First-principles data

- LiCa3AlAs2Se2 (P2/m), (10-1) slab: r2SCAN+rVV10 surface energy 0.74 J/m²
- La2AlIrO6 (P21/c), (11-1) surface: DFT (PBEsol) (remark: may be polar) surface energy 1.61 J/m²